At the r2SCAN meta-GGA level, SnSi$_{9}$Ge$_{2}$ in Fmm2, #42 shows a harmonic average of the effective mass of holes over crystal directions of 0.241 m_0, a Voigt–Reuss–Hill shear modulus of 46.21 GPa, a Hill-averaged Young's modulus of 115.9 GPa, a maximum phonon frequency at Γ (simulation cell) of 499.7 cm^-1, an excess enthalpy over a mechanical mixture of Fmm2 SnSi$_{3}$ and Fmm2 Si$_{3}$Ge of 3.578 meV atom⁻¹ and a polycrystalline Poisson's ratio ν (Hill average) of 0.254.

According to BLYP, Al$_{2}$Ga$_{4}$InYN$_{8}$ in Cm, #8 (remark: doubtful) has a harmonic average of the effective mass of holes over crystal directions of 1.931 m_0.

According to PBE+D3(BJ), ordered Cd$_{0.5}$Zn$_{0.5}$Cl$_{2}$ in C2/m, #12 (remark: doubtful) has a harmonic average of the effective mass of holes over crystal directions of 1.950 m_0.

According to PBE+D3(BJ), a freestanding sheet of MoSeTe in R3m, #160 (3 monolayers) (remark: doubtful: the gap is so narrow that the bands may be inverted) has a harmonic average of the effective mass of holes over crystal directions of 1.233 m_0.

According to PBE+D3, a freestanding sheet of Sb$_{2}$Se$_{2}$Te in R$\bar{3}$m, #166 (1L nanosheet) has a harmonic average of the effective mass of holes over crystal directions of 0.664 m_0.

According to PBE+rVV10L, InAlSc$_{4}$N$_{6}$ in Cmmm, #65 (remark: doubtful) has a harmonic average of the effective mass of holes over crystal directions of 0.358 m_0.

According to DFT (PBE), ordered Na$_{1.25}$Li$_{0.75}$O in P$\bar{4}$3m, #215 (remark: doubtful) has a harmonic average of the effective mass of holes over crystal directions of 1.518 m_0.

At the GLLB-SC level, a sheet of W2MoS5Se in Cm (1 layer) shows a harmonic average of the effective mass of holes over crystal directions of 0.456 m_0.

According to PBE+D3(BJ), a freestanding sheet of ordered WS$_{1.5}$Se$_{0.5}$ in Pmn2$_{1}$, #31 (1L nanosheet) has a harmonic average of the effective mass of holes over crystal directions of 0.438 m_0.

According to DFT (PBE), Rb$_{3}$Cs$_{3}$Cl$_{3}$I$_{2}$Br in Cmm2, #35 (remark: doubtful) has a harmonic average of the effective mass of holes over crystal directions of 1.206 m_0.

According to DFT (PBE), W2SSe3 in P2/m has a harmonic average of the effective mass of holes over crystal directions of 0.776 m_0.

According to DFT (PBE), ordered In$_{0.5}$Ga$_{0.5}$P$_{3}$O$_{9}$ in P1, #1 (remark: doubtful) has a harmonic average of the effective mass of holes over crystal directions of 3.939 m_0.

According to DFT (PBE), SnHfS$_{4}$ in Imma, #74 (remark: doubtful) has a harmonic average of the effective mass of holes over crystal directions of 0.475 m_0.

According to PBE+D3(BJ), a freestanding sheet of ordered Hf$_{0.4}$Zr$_{0.6}$S$_{2}$ in C2/m, #12 (1L nanosheet) (remark: doubtful: differences from other cells or methods may come from unequal k-meshes, smearings or other settings) has a harmonic average of the effective mass of holes over crystal directions of 0.256 m_0.

According to PBE+D3(BJ), ordered Mg$_{0.5}$Cd$_{0.5}$Se$_{0.25}$S$_{0.75}$ in Cm, #8 has a harmonic average of the effective mass of holes over crystal directions of 0.603 m_0.

At the DFT (PBE) level, a sheet of SnBiSbTe4 in C2/m (2 layers) shows a harmonic average of the effective mass of holes over crystal directions of 0.548 m_0.

At the AM05 level, HgCd$_{4}$MgSe$_{3}$S$_{3}$ in Cm, #8 shows a harmonic average of the effective mass of holes over crystal directions of 0.277 m_0 and an excess enthalpy over a mechanical mixture of Cm MgCd$_{4}$HgSe$_{6}$ and Cm MgCd$_{4}$HgS$_{6}$ of 7.463 meV atom⁻¹.

At the r²SCAN+D4 level, a freestanding sheet of BiSbTe$_{3}$ in P2/m, #10 (1L nanosheet) (remark: doubtful) shows a harmonic average of the effective mass of holes over crystal directions of 0.264 m_0.

At the DFT (PBE) level, Al$_{6}$SbP$_{2}$As$_{3}$ in P31m, #157 shows a harmonic average of the effective mass of holes over crystal directions of 0.310 m_0, a Voigt–Reuss–Hill shear modulus of 39.65 GPa, a Hill-averaged Young's modulus of 99.57 GPa, a maximum phonon frequency at Γ (simulation cell) of 414.3 cm^-1, a polycrystalline Poisson's ratio ν (Hill average) of 0.256 and an empirical-model Hv of 5.987 GPa.

According to DFT (PBEsol), ZrV2O6H2 in P-3m1 (remark: doubtful) has a harmonic average of the effective mass of holes over crystal directions of 2.298 m_0.

According to r2SCAN meta-GGA, ordered In$_{0.6}$Ga$_{0.4}$P$_{0.4}$As$_{0.6}$ in R3m, #160 has a harmonic average of the effective mass of holes over crystal directions of 0.123 m_0.

According to DFT (PBE), AgCs$_{5}$SeS$_{2}$ in Cm, #8 has a harmonic average of the effective mass of holes over crystal directions of 2.588 m_0 and an excess enthalpy over a mechanical mixture of P31m Cs$_{5}$AgSe$_{3}$ and P31m Cs$_{5}$AgS$_{3}$ of -0.940 meV atom⁻¹.

According to RPBE, InAlGaScO$_{6}$ in R3, #146 has a harmonic average of the effective mass of holes over crystal directions of 1.691 m_0.

According to DFT (PBEsol), ScAlO3 in C2/m (remark: doubtful) has a harmonic average of the effective mass of holes over crystal directions of 2.181 m_0.